DFT results

With r²SCAN+rVV10, we obtain for a short-circuited TiN(111)/ZrO₂(001)/TiN(111) capacitor with a polar Pca2_1 film and Ti-terminated electrodes (8 cation planes thick, rock-salt TiN strained to fit the film, abrupt single-domain model, polarization counted from cubic fluorite, with 1/2 F added for each outermost cation at its top interface, polarized toward the top interface, planes counted from the interface that the polarization points away from) (remark: not checked against measurements) a cation ⟨q_Bader⟩ in cation layer 1 of 2.23 e, a cation ⟨q_Bader⟩ in cation layer 2 of 2.67 e, a cation ⟨q_Bader⟩ in cation layer 3 of 2.68 e, a cation ⟨q_Bader⟩ in cation layer 4 of 2.68 e, a cation ⟨q_Bader⟩ in cation layer 5 of 2.68 e and a cation ⟨q_Bader⟩ in cation layer 6 of 2.68 e.

Calculations on (0001)-oriented wurtzite ZnO between short-circuited (110)-oriented CoAl electrodes (8 cation planes thick, CsCl-type CoAl strained to fit the film, single domain, planes counted from the interface that the polarization points away from) with r²SCAN+rVV10 (remark: not checked against measurements; an interface reacted) yield a cation ⟨q_Bader⟩ in cation layer 1 of 1.01 e, a cation ⟨q_Bader⟩ in cation layer 2 of 1.26 e, a cation ⟨q_Bader⟩ in cation layer 3 of 1.26 e, a cation ⟨q_Bader⟩ in cation layer 4 of 1.26 e, a cation ⟨q_Bader⟩ in cation layer 5 of 1.26 e and a cation ⟨q_Bader⟩ in cation layer 6 of 1.26 e.

With r²SCAN+rVV10, we obtain for a wurtzite GaN (0001) film sandwiched between short-circuited NbO₂-terminated SrNbO₃(001) electrodes (8 cation planes thick, cubic perovskite SrNbO3 strained to fit the film, single domain, planes counted from the interface that the polarization points away from) (remark: not checked against measurements; an interface reacted) a cation ⟨q_Bader⟩ in cation layer 1 of 1.59 e, a cation ⟨q_Bader⟩ in cation layer 2 of 1.62 e, a cation ⟨q_Bader⟩ in cation layer 3 of 1.62 e, a cation ⟨q_Bader⟩ in cation layer 4 of 1.62 e, a cation ⟨q_Bader⟩ in cation layer 5 of 1.62 e and a cation ⟨q_Bader⟩ in cation layer 6 of 1.62 e.

With r²SCAN+rVV10, we obtain for a short-circuited W(110)/Hf₀.₅Zr₀.₅O₂(001)/W(110) capacitor with a polar Pca2_1 film (8 cation planes thick, ordered alloy, bcc W strained to fit the film, abrupt single-domain model, polarization counted from cubic fluorite, with Sr in place of all the outermost cations and 1 O removed for each outermost cation at its top interface, polarized toward the top interface, planes counted from the interface that the polarization points away from) (remark: not checked against measurements; the film became distorted at an interface) a cation ⟨q_Bader⟩ in cation layer 1 of 2.46 e, a cation ⟨q_Bader⟩ in cation layer 2 of 2.67 e, a cation ⟨q_Bader⟩ in cation layer 3 of 2.67 e, a cation ⟨q_Bader⟩ in cation layer 4 of 2.67 e, a cation ⟨q_Bader⟩ in cation layer 5 of 2.67 e and a cation ⟨q_Bader⟩ in cation layer 6 of 2.66 e.

With r²SCAN+rVV10, we obtain for a shorted Hf₀.₅Zr₀.₅O₂-based FeCAP (Pca21 phase, (111) orientation) with Pt(111) electrodes (6 cation planes thick, ordered alloy, fcc Pt strained to fit the film, abrupt single-domain model, polarization counted from cubic fluorite, with 1 O added for each outermost cation at its top interface, polarized toward the top interface, planes counted from the interface that the polarization points away from) (remark: not checked against measurements; an electrode reconstructed) a cation ⟨q_Bader⟩ in cation layer 1 of 2.62 e, a cation ⟨q_Bader⟩ in cation layer 2 of 2.67 e, a cation ⟨q_Bader⟩ in cation layer 3 of 2.67 e, a cation ⟨q_Bader⟩ in cation layer 4 of 2.67 e, a cation ⟨q_Bader⟩ in cation layer 5 of 2.67 e and a cation ⟨q_Bader⟩ in cation layer 6 of 2.67 e.

Calculations on a short-circuited W(110)/ZrO₂(001)/W(110) capacitor with a polar Pca2_1 film (8 cation planes thick, bcc W strained to fit the film, abrupt single-domain model, polarization counted from cubic fluorite, with 1 O added for each outermost cation at its top interface, polarized away from the top interface, planes counted from the interface that the polarization points away from) with r²SCAN+rVV10 (remark: not checked against measurements) yield a cation ⟨q_Bader⟩ in cation layer 1 of 2.67 e, a cation ⟨q_Bader⟩ in cation layer 2 of 2.68 e, a cation ⟨q_Bader⟩ in cation layer 3 of 2.68 e, a cation ⟨q_Bader⟩ in cation layer 4 of 2.68 e, a cation ⟨q_Bader⟩ in cation layer 5 of 2.68 e and a cation ⟨q_Bader⟩ in cation layer 6 of 2.68 e.

Calculations on a shorted capacitor of wurtzite AlN (0001) on Pt(111) and under Ti-ended TiN(111) (8 cation planes thick, fcc Pt and rock-salt TiN strained to fit the film, abrupt single-domain model, polarized toward the top interface, planes counted from the interface that the polarization points away from) with r²SCAN+rVV10 (remark: not checked against measurements; an electrode reconstructed) yield a cation ⟨q_Bader⟩ in cation layer 1 of 2.40 e, a cation ⟨q_Bader⟩ in cation layer 2 of 2.40 e, a cation ⟨q_Bader⟩ in cation layer 3 of 2.40 e, a cation ⟨q_Bader⟩ in cation layer 4 of 2.40 e, a cation ⟨q_Bader⟩ in cation layer 5 of 2.40 e and a cation ⟨q_Bader⟩ in cation layer 6 of 2.40 e.